DFT results

Calculations on intact adsorbed Hf(OMe)4 on am-SiO2 with a surface F concentration of 4.1 at./nm² (coverage 0.69 per nm²) with r2SCAN on r2SCAN+rVV10 geometries (remark: one small patch, and a learned potential made the glass; the surface is metastable, as it has a lower form; at best metastable, as a reacted form is lower) yield an adsorbate-induced vacuum level shift relative to the adsorbate-free surface of -1.05 eV.